Simulation summary

| compound | space group | theory | remark | energy of mixing from SnBi4S7 and SnAs4S7 in the Cm structure [meV/atom] |
|---|---|---|---|---|
| SnBi3AsS7 | Cm | LC-ωPBE | doubtful: it includes the strain energy of another functional's geometry | 112.9 |